Calculated properties

Gd3ScO6 [Cmc21]
functional: r²SCAN
heat of formation: -3.72 eV atom⁻¹

calcium germanide CaGe [Cmcm]
functional: r²SCAN
heat of formation: -0.76 eV atom⁻¹

SbAsSe3 [Pnma]
functional: r2SCAN+rVV10
heat of formation: -0.20 eV atom⁻¹

lithium neptunium antimonide LiNpSb2 [P4/nmm]
functional: r²SCAN
heat of formation: -0.82 eV atom⁻¹